HSE06 run on orthorhombic AlGa₃Ge₂Rb₄Si₂ (Imm2) finished: hole mass (harmonic mean over directions) = 0.104 m_e, energy of mixing from Rb2Ga2SiGe and Rb2Al2SiGe in the P-6m2 structure = 1.737 meV/atom
PBEsol run on trigonal AlIn₃P₂Sb₂ (P3m1) finished: shear modulus (Hill average) = 25.57 GPa, Young's modulus (Hill average) = 66.38 GPa, elastic constant C11 = 90.88 GPa, elastic constant C12 = 40.36 GPa, elastic constant C13 = 29.75 GPa, elastic constant C33 = 112.3 GPa
SCAN run on tetragonal As₂Mg (I4₁22) finished: calculated band gap = 1.14 eV
r2SCAN run on monoclinic CdMg₂Se₄Zn (Cm), +0.8% (001) biaxial strain finished: longest distance from Zn to its first shell of neighbours = 2.525 Å, strain normal to the (001) plane = -0.888 %
PBEsol run on tetragonal CdLaSi (I4₁md), at the lattice parameters of LaAgSi (remark: without LO-TO splitting) finished: highest zone-center phonon frequency = 337 cm⁻¹
HSE06 run on Cs4BiAsSb4 (Fmm2) finished: volume = 49.7 Å³ per atom
PBEsol run on Cd4HgSe5 (R3m), at 2 GPa finished: lowest optical phonon at the zone centre (negative if imaginary) = 17.67 cm⁻¹
PBEsol run on VFe3 (I4/mmm) (remark: doubtful; without LO-TO splitting) finished: highest zone-center phonon frequency = 337 cm⁻¹
LDA (VWN) run on orthorhombic Mo₆TaTi (Amm2) finished: density of states within about 0.2 eV of the Fermi level = 0.537 states/eV per atom
HSE06 run on Ca3GeO5 (P-43m) finished: calculated smallest direct gap = 4.154 eV
r2SCAN run on tetragonal AgGaMn₂Te₄ (I-42m) (remark: not the ground state) finished: density = 5.287 g/cm³, mean distance to the nearest neighbour = 2.686 Å, lattice constant a = 6.374 Å, lattice constant c = 12.33 Å, mean distance from the Mn site to its 4 nearest neighbours = 2.740 Å
PBEsol+D3 run on tetragonal AgBiF₄ (I4₁/amd) (remark: without LO-TO splitting) finished: highest zone-center phonon frequency = 424 cm⁻¹
PBEsol run on Ge5SSe3Te (R3m), -1% biaxial strain in the (0001) plane (remark: doubtful: it relaxed to a cell whose proportions differ from the given one's by over 8%; without LO-TO splitting) finished: highest zone-center phonon frequency = 240 cm⁻¹
PBEsol run on orthorhombic AlNbO₄ (aluminum orthoniobate) (Cmmm) finished: lowest optical phonon at the zone centre (negative if imaginary) = -46.79 cm⁻¹, mean electronic relative permittivity = 5.166, long-wavelength refractive index (mean over directions) = 2.273
r2SCAN run on tetragonal AlB₄N₅ (I-4), +1.5% (001) biaxial strain finished: energy relative to the unstrained cell = 5.987 meV/atom, mean in-plane stress, positive in tension = 9.826 GPa
PBEsol+D3 run on orthorhombic BaMgO₂ (Pmma) finished: calculated band gap = 0.00 eV
r2SCAN+rVV10 run on tetragonal ordered MgIn₀.₇₅Ga₀.₂₅ (P4/mmm) finished: density of states within about 0.2 eV of the Fermi level = 0.340 states/eV per atom
HSE06 run on tetragonal Al₄CuPt₂Rh (P4mm) finished: formation energy = -0.94 eV per atom
PBEsol run on KAgMgS2 (P2/c) finished: formation energy = -0.98 eV per atom
LDA run on kesterite-type Ag₂GeS₄Zn finished: volume = 20.3 Å³ per atom
HSE06 run on BaPdZn2 (R3m) finished: lowest optical phonon at the zone centre (negative if imaginary) = 46.26 cm⁻¹
AM05 run on tetragonal La₂Mg (P4/mmm) finished: formation energy = -0.05 eV per atom
PBEsol run on hexagonal CuInLa₂Si₂ (P-6m2) finished: volume = 22.7 Å³ per atom
MACE-MPA-0 (machine-learned potential) run on orthorhombic GeV₅ (Cmmm) (remark: without LO-TO splitting) finished: highest zone-center phonon frequency = 235 cm⁻¹